DFT results

Compound, Symmetry, Theory, Lowest Γ-point phonon frequency excluding acoustic modes (imaginary reported as negative) [cm⁻¹]
AgBaAs, P-6m2, DFT-PBEsol, 77.78